BEEF-vdW run on pyrite iridium oxide, iridium-site cadmium, 1 out of 16 (remark: doubtful: it includes the strain energy of another functional's geometry) finished: energy of substitution = 0.11 eV
PET-OMat-S (machine-learned potential) run on Ti8C3N2 (C2/m), Pb substituting for Ti (next to 3 C and 1 N), 1 in 16 finished: energy of substitution = 5.18 eV
DFT-PBEsol run on Y-Zn-Al compound Y2ZnAl (Fm-3m), zinc-site silver, 1 out of 8 finished: energy of substitution = 0.14 eV
DFT-r2SCAN run on B2 AlIr (Pm-3m), iridium-site vanadium, 1 out of 16 finished: energy of substitution = 0.92 eV
DFT-r2SCAN run on HfZr5N6 (P-6m2), Sc substituting for Zr (site 1 of 3), 1 in 20 (remark: doubtful) finished: energy of substitution = -0.17 eV
N12 run on Ag2GeHgSTe3 (Cm), sulfur-site selenium, 1 out of 4 (remark: doubtful: it includes the strain energy of another functional's geometry) finished: energy of substitution = -0.03 eV
MS-PBEl run on Sn3Ge5SeTe7 (P1), P substituting for Te (site 2 of 7), 1 in 14 (remark: doubtful: it includes the strain energy of another functional's geometry) finished: energy of substitution = 0.59 eV
r2SCAN+rVV10 run on Sr-Ca-Mg compound SrCa3Mg (Pm-3m), magnesium-site indium, 1 out of 6 finished: energy of substitution = -1.28 eV
r2SCAN+rVV10 run on MnFeBr4 (manganese iron bromide) (R-3m), bromine-site chlorine (next to 3 Mn), 1 out of 16 (remark: doubtful: the cells may be in different spin or electronic states, so their differences needn't come from the stated change) finished: energy of substitution = -0.64 eV
DFT-r2SCAN run on LaN2OTa (Pmc21), lanthanum-site lutetium (8-fold site), 1 out of 8 finished: energy of substitution = 0.49 eV
DFT-r2SCAN run on Nb-Ru-In compound Nb3Ru4In (R-3m), niobium-site zirconium (8-fold site), 1 out of 12 finished: energy of substitution = -0.92 eV
DFT-PBEsol run on Ti-Rh-In compound Ti3Rh2In3 (P-62m), titanium-site niobium, 1 out of 9 finished: energy of substitution = 0.79 eV